Computed values

cubic Yb3Ir4Ge13 (ytterbium iridium germanide) in Pm-3n, No. 223; r2SCAN meta-GGA; average volume of ytterbium atoms by Bader partitioning 15.1 Å³; average volume of iridium atoms by Bader partitioning 20.9 Å³; average volume of germanium atoms by Bader partitioning 18.0 Å³
orthorhombic Sr2MnInTe5 (strontium manganese indium telluride) in Cmc2_1, No. 36; r²SCAN+rVV10; volume 33.4 Å^3/atom